crystal & space group & case & theory & result & lab value \\
\hline
SnC & P63/mmc & - & r2SCAN+D3(BJ) & atomic volume 22.8 Å3/atom & - \\
Gd2O3 & P-4m2 & - & SevenNet-l3i5 (machine-learned potential) & min. optical phonon freq. at Γ (imag. as negative) 79.25 1/cm & - \\
IrNiGeSi & Pm & - & GGA-PBEsol & atomic volume 13.7 Å3/atom & - \\
AlN (aluminum nitride) & - & +1% biaxial (101̄0) strain at constant perpendicular cell length & revPBE+D3(BJ) & calculated minimum direct energy gap 4.455 eV & unstrained AlN (wurtzite, P63mc): band gap = 6.2 eV (300 K, direct) \\